{"formula": "Li7Sb", "sg": "P-6m2", "xc": "OFR2", "density of states within about 0.2 eV of the Fermi level [states/eV per atom]": 0.294}
{"formula": "rhombohedral GaAlB3N5", "sg": "#160", "xc": "TASK", "theoretical band gap [eV]": 3.60}